crystal; space group; method; result
Ca₂Rh₃Ge; #166; r2SCAN; "ħω_p 4.21 eV; r.m.s. Fermi speed 5.04 ×10⁵ m/s; electrical resistivity times electron MFP 15.0 ×10⁻¹⁶ Ω m²; min. plasma freq. 3.75 eV; largest principal plasma frequency 5.00 eV; resistivity scaling figure of merit ρλ for the best axis 11.6 ×10⁻¹⁶ Ω m²"
BiInO₂; #166; HSE06; calculated band gap 0.00 eV
Ti5Co6Ni; Immm; r2SCAN; "minimum titanium–cobalt bond distance d_min 2.49 Å; minimum cobalt–nickel bond distance d_min 2.59 Å"
Y₂CuGa; #123; r2SCAN; "C11 117 GPa; C12 45.7 GPa; C13 51.5 GPa; C33 124 GPa; C44 44.5 GPa; C66 43.1 GPa"
Sr4AgSn3; Pmm2; r2SCAN; "d ln μ/d ln V of the magnetic moment μ 0.07; B 32.6 GPa"
CuSb₂; #58; r2SCAN; "C11 95.2 GPa; C12 68.7 GPa; C13 61.7 GPa; C22 134 GPa; C23 36.2 GPa; C33 111 GPa"
Ba₂InV₃O₁₁; #14; HSE06; calculated band gap 4.64 eV
NaLiHfBr6; P-31c; r2SCAN+rVV10; "m_h (∥ ab) 12 m_e; hole eff. mass (c direction) 1.1 m_e"
AuRhTe4; P2/m; r2SCAN+rVV10; mean atomic volume 26.3 A^3/atom
Hf₃Au₄; #139; r2SCAN; minimum hafnium–gold bond distance d_min 2.87 Å
ZnIn₆Sn; #12; r2SCAN; "first-neighbor distance r(In–In) 3.01 Å; minimum zinc–indium bond distance d_min 3.01 Å; minimum zinc–tin bond distance d_min 3.05 Å"
PaNp₂O₆; #71; r2SCAN+U; "Pa 6d electron count per atom (filled states) 1.5; normalized first moment of the occupied Pa 6d projected density of states about E_F -6.09 eV; Pa 5f electron count per atom (filled states) 1.5; normalized first moment of the occupied Pa 5f projected density of states about E_F -4.45 eV; Np 6d electron count per atom (filled states) 1.3; normalized first moment of the occupied Np 6d projected density of states about E_F -5.62 eV"
Hf₄SnS₈; #166; r2SCAN; "V_zz(Sn) -3.06 ×10²¹ V/m²; η_Q(Sn) 0.00"
Pt₅Zn₂Ga; #55; r2SCAN; "optical dielectric constant (real part, 633 nm) -14; absorptive part ε_2 of the complex permittivity for 633 nm light 29"
Rb₃ScSb₂; #72; r2SCAN+rVV10; energy separation between the two highest valence bands 0.49 eV
YAgIn; #189; r2SCAN; "CIELAB lightness L* 77; a* 4; CIE 1976 b* coordinate 5; colour coordinate C* (CIELAB) 6"